DFT results

Crystal, Symmetry, Case, Functional, Remark, Result, expt.
HfSeTe, -, "freestanding sheet, +2.4% biaxial strain in its plane", PBE, -, lowest optical phonon at the zone centre (negative if imaginary) 71.55 cm⁻¹, -
GeZr2O6, I4/mmm, -, PBEsol, doubtful, density of states within about 0.2 eV of the Fermi level 0.018 states/eV per atom, -
RhCo, P3m1, "+2.4% biaxial strain in the (0001) plane, other dimensions held", rSCAN, -, calculated band gap 0.00 eV, -
SrBaSb4O12, P2/m, +2.25% uniaxial strain along [100], vdW-DF2, doubtful, hole mass (harmonic mean over directions) 3.008 m_e, -
hexagonal La2O3, P-3m1, -3% biaxial strain in the (0001) plane, GW (G0W0 from PBE), "doubtful: the step to a band edge, which was taken from another method's bands, may not hold here", calculated band gap 5.35 eV, unstrained La2O3 (P-3m1): band gap = 6.0 eV
VNbO5, Cm, +2.25% shear strain between [010] and [100], PBE+U, -, hole mass (harmonic mean over directions) 2.105 m_e; energy relative to the unstrained cell 0.543 meV/atom; shear stress 0.518 GPa, -
PdPtF8, C2, +1% uniaxial strain along [100], HSE06@PBE, "doubtful: the step to a band edge, which was taken from another method's bands, may not hold here", calculated band gap 2.23 eV, -
NiPd2PtSi2, P-4m2, -, PBE, doubtful: it includes the strain energy of another functional's geometry, formation energy -0.55 eV per atom, -
CrFeLuO4, R3m, +2.4% uniaxial strain along [0001], PBE, -, lattice constant a 3.416 Å; lattice constant c 25.78 Å; density 6.631 g/cm³; mean distance to the nearest neighbour 2.027 Å; shortest distance from O to its first shell of neighbours 1.975 Å; longest distance from O to its first shell of neighbours 2.069 Å, -
SiGe, Amm2, +2.4% biaxial strain in the (100) plane, LDA, -, lowest optical phonon at the zone centre (negative if imaginary) 81.64 cm⁻¹, -
Sb2SeTe2, -, "freestanding sheet, +1% biaxial strain in its plane", PBE, -, lowest optical phonon at the zone centre (negative if imaginary) 45.08 cm⁻¹, -
MgCdW2O8, P2, -, SevenNet-0 (machine-learned potential), -, volume 12.4 Å³ per atom, -
Mn2VSbTe5, -, sheet, PBEsol, -, magnetic moment 1.26 μB per atom, -
La2SSe2, P-6m2, +2.4% biaxial strain in the (10-10) plane, PBE, -, lattice constant c 9.664 Å; density 4.329 g/cm³; mean distance to the nearest neighbour 2.944 Å; shortest distance from S to its first shell of neighbours 2.674 Å; longest distance from S to its first shell of neighbours 2.677 Å; strain normal to the (10-10) plane -2.510 %, -
VWGe2Si2, Amm2, -, PBE, -, formation energy -0.19 eV per atom, -
TaTi, P3m1, at 1.5 GPa, PBEsol, -, lattice constant a 2.880 Å; lattice constant c 14.42 Å; density 11.01 g/cm³; mean distance to the nearest neighbour 2.862 Å; shortest distance from Ta to its first shell of neighbours 2.880 Å; longest distance from Ta to its first shell of neighbours 3.015 Å, -
AlW3C2, P63/mmc, -, PET-OMat-S (machine-learned potential), -, volume 12.5 Å³ per atom, -
V2Se5, Pmmn, -, PBEsol, -, density of states within about 0.4 eV of the Fermi level 0.708 states/eV per atom; spin polarisation near the Fermi level 6.90 %; largest spin moment on one atom 0.640 μB; energy relative to the I4/mmm structure -123.5 meV/atom, -
In3NPAs, P3m1, -, r2SCAN, -, volume 23.0 Å³ per atom, -
V2Hf3CN4, R3m, -, AM05, -, magnetic moment 0.03 μB per atom, -
NiAs-type AlP, P63/mmc, -, GFN1-xTB (tight binding), -, bulk modulus 85 GPa, AlP (F-43m): bulk modulus = 95 GPa
TiZr2HfO8, I-42m, -, PBE, -, hole mass (harmonic mean over directions) 1.710 m_e, -
MoSSe, P-6m2, "-2.25% biaxial strain in the (0001) plane, other dimensions held", LDA, -, electron effective mass 0.43 electron masses, -
cubic CaTiO3, Pm-3m, "+2% biaxial strain in the (001) plane, other dimensions held", PBE, -, mean distance to the nearest neighbour 2.122 Å; shortest distance from O to its first shell of neighbours 1.940 Å; longest distance from O to its first shell of neighbours 1.979 Å, -